Calculated properties

With MS-PBEl, we obtain for a substitutional Re impurity at the Nb site in cubic BaNbO3 (1 in 8) (remark: doubtful) a density of states within about 0.4 eV of the Fermi energy of 0.244 states/eV per atom.
With HSE, we obtain for Zn substituting for Pt (site 1 of 2) in La3IrPt2 (space group C2/m) (1 in 12) a density of states within about 0.4 eV of the Fermi energy of 0.502 states/eV per atom.
Calculations on ordered HfSnS3.5Se0.5 (space group No. 6) with r²SCAN+D3(BJ) yield a cell parameter a of 6.420 Å, a cell parameter along the b axis of 3.656 Å and a cell length c of 11.98 Å.
Calculations on neutral interstitial Rb in CsRbHgF6 (space group No. 156) (27-atom cell) with r²SCAN+SOC (remark: doubtful: the average over energy may be far from the value at the Fermi level itself, and can even change the other way) yield a density of states within about 0.4 eV of the Fermi energy of 0.560 states/eV per atom.
Calculations on Ge substituting for Al in Y4RhAl (space group F-43m) (1 in 4) with r²SCAN yield a substitutional energy of -0.37 eV.
Calculations on P substituting for Se in CsNa2SbSe4 (space group I-42m) (1 in 16) with HSE yield a calculated largest eigenvalue gap in the neighborhood of the Fermi level of 1.485 eV, a calculated HOMO-LUMO gap of 1.485 eV, a total spin magnetic moment of the cell of 1 μB and a largest atomic spin magnetic moment of 0.507 μB.
With PET-MAD-S 1.6 (machine-learned potential), we obtain for LaYGa2Al2 (space group No. 164) a stiffness matrix element C44 of 51.53 GPa, a ν_VRH of 0.234, a longitudinal sound speed in the polycrystalline material of 5.018 km s⁻¹, a S-wave velocity of the polycrystalline material of 2.957 km s⁻¹ and an elastic-constant Debye temperature T_D of 344.8 K.
Calculations on the (10-10) surface of Cs2PbCl6 (space group P-3m1) (12.6 Å film) with GGA-PBEsol yield a valence band maximum below the vacuum level of 6.41 eV.
Calculations on a substitutional Ga impurity at the Al site in Ti3Ir2NiAl3 (space group No. 189) (1 in 9) with PET-MAD-S 1.6 (machine-learned potential) yield a substitutional energy of 0.13 eV.
Calculations on a substitutional C impurity at the B site in BaIr2BP (space group No. 107) (1 in 5) with HSE yield a density of states within about 0.4 eV of the Fermi energy of 0.161 states/eV per atom.
With HSE, we obtain for the (101) facet of scheelite-type LiBiF4 (14.3 Å film) a conduction band minimum below the vacuum level of 1.43 eV.
With vdW-DF-C09, we obtain for a substitutional Lu impurity at the Sc site in Sc3Ir2Ga3 (space group No. 157) (1 in 9) a density of states within about 0.4 eV of the Fermi energy of 0.603 states/eV per atom.
Calculations on a neutral vacancy on the Bi sublattice in CaMn2Bi2 (space group No. 164) (30-atom cell) with HSE yield a calculated largest eigenvalue gap in the neighborhood of the Fermi level of 0.230 eV, a calculated HOMO-LUMO gap of 0.000 eV, a total spin magnetic moment of the cell of 1 μB and a largest atomic spin magnetic moment of 4.524 μB.
Calculations on the (001) facet of Ag4TeO5 (space group No. 87) (3.9 Å film) with GGA-PBEsol yield a valence band maximum below the vacuum level of 5.98 eV.
With HSE, we obtain for BaH2SiP4O14 (space group No. 2) a calculated largest eigenvalue gap in the neighborhood of the Fermi level of 7.827 eV and a calculated HOMO-LUMO gap of 7.827 eV.
With GGA-PBEsol, we obtain for the (100) facet of LaTi2Ga4 (space group No. 139) (3.4 Å film) a density of states within about 0.2 eV of the Fermi energy of 1.588 states/eV per atom.
Calculations on La6CO5 (space group No. 12) with MACE-MPA-0 (machine-learned potential) yield a volume per atom of 17.3 A^3/atom.
Calculations on a sheet of ordered W0.4Mo0.6S0.8Se1.2 (space group No. 8) (1 layer) with rev-vdW-DF2 (remark: doubtful: it includes the strain energy of another functional's geometry) yield a ΔE_f of -0.70 eV per atom.
Calculations on ordered SrPbSTe0.75Se0.25 (space group No. 160) with HSE yield a volume per atom of 30.9 A^3/atom.
Calculations on a (100) film of Sc5SbSe5 (about 12 Å thick (on the ordered crystal's own axes), with Al for the outermost Sc) with HSE (remark: doubtful: this k-mesh is coarse for a metal) yield a workfunction of 5.45 eV.
With r²SCAN+SOC, we obtain for TiAuAl (space group No. 216) a calculated band gap E_g of 0.76 eV.
Calculations on TaFe2Pt (space group No. 119) with HSE (remark: doubtful: it includes the strain energy of another functional's geometry) yield a ΔE_f of -0.29 eV per atom.
Calculations on NiIn2Te4 (space group I-4) with DFT-LDA yield a density of states within about 0.4 eV of the Fermi energy of 0.735 states/eV per atom.
Calculations on MgSnBi2 (space group I-42d) with GGA-PBEsol yield a cell parameter a of 6.715 Å and a cell length c of 13.23 Å.
Calculations on a neutral vacancy on the Mg sublattice in Mg2RhSi (space group No. 194) (32-atom cell, from the pure elements) with GGA-PBEsol yield an E_form of 1.04 eV.
Calculations on Te substituting for I in rhombohedral SbI3 (space group R-3) (1 in 24) with r²SCAN+D3(BJ) yield a total spin magnetic moment of the cell of 0.998 μB and a largest atomic spin magnetic moment of 0.426 μB.
With OFR2, we obtain for ZrRhPdAu (space group No. 47) (remark: doubtful: the average over energy may be far from the value at the Fermi level itself, and can even change the other way) a density of states within about 0.4 eV of the Fermi energy of 0.354 states/eV per atom.
Calculations on the (010) facet of imiterite (Ag2HgS2) (space group No. 14) (3.9 Å film) with HSE12s yield a valence band maximum below the vacuum level of 5.87 eV.
Calculations on Y2MnSe4 (space group No. 227) with GGA-PBEsol yield a largest atomic spin magnetic moment of 4.228 μB.
With GGA-PBEsol, we obtain for a neutral vacancy on the Zn sublattice (site 8 of 8) in ordered ZnS0.125Se0.875 (space group No. 156) (48-atom cell, from the pure elements) an E_form of 3.64 eV.
With r²SCAN, we obtain for a neutral Pt-on-Sc antisite defect in Sc2CrPt9 (space group No. 123) (24-atom cell, from the pure elements) an E_form of 4.55 eV.
Calculations on YCuZn (space group No. 189) with GGA-PBEsol yield a stiffness matrix element C33 of 113.0 GPa, a stiffness matrix element C44 of 51.85 GPa, a ν_VRH of 0.325, a longitudinal sound speed in the polycrystalline material of 4.461 km s⁻¹, a S-wave velocity of the polycrystalline material of 2.272 km s⁻¹ and an elastic-constant Debye temperature T_D of 289.2 K.